First-principles data

According to transition-state theory on ωB97M-V//r2SCAN+rVV10, the reaction O-H* + SiCl4 → O-SiCl3* + HCl on a-HfO$_{2}$ with an OH site density of 6.7 sites/nm² (A = 1.19 nm², P = 10 Pa) (remark: r2SCAN+rVV10 missed its lab check on sticking probabilities; a lower path may exist; an adduct forms first, over the path's highest saddle; one patch of a glass that a learned potential made; the saddle may be that of another motion) has a log10 of the net turnover frequency in s⁻¹ at 150 °C, neglecting competing reactions of 1.9, a log10 of the net turnover frequency in s⁻¹ at 250 °C, neglecting competing reactions of 1.6, a log10 of the net turnover frequency in s⁻¹ at 350 °C, neglecting competing reactions of 1.5 and a log10 of the net turnover frequency in s⁻¹ at 450 °C, neglecting competing reactions of 1.4.
At the transition-state theory on optB88-vdW//r2SCAN+rVV10 level, the reaction [C2H5S]* + Ru(tmm)(CO)3 → [C2H5S]Ru(tmm)(CO)2* + CO (Ru(tmm)(CO)3 = tricarbonyl(trimethylenemethane)ruthenium) at a full inhibitor layer of diethyl disulfide (bound by Et2S2 → 2 C2H5S*; 2.8 per nm²), less one molecule per cell, on bare TiN(100) surface (A = 1.78 nm², P = 10 Pa) (remark: not checked against measurements; a higher saddle may lie on the way; from a constrained structure, not a true saddle; other bonds change too; with estimated vibrations) shows a log10(k_−1/s⁻¹) for the reverse step at 250 °C of -3.1.
According to transition-state theory on r2SCAN+rVV10, tricarbonyl(trimethylenemethane)ruthenium adsorbed on a full inhibitor layer of benzoic acid (bound by PhCOOH + OH* → C7H5O2* + H2O; 3.4 per nm²) on a-SiO$_{2}$ with an OH site density of 4.1 sites/nm² (A = 1.45 nm², P = 10 Pa) (remark: not checked against measurements; one patch of a glass that a learned potential made; the slab has a lower form; with estimated vibrations) has a lg θ$_{eq}$ for molecular adsorption at 250 °C, with no reactions considered of -8.7.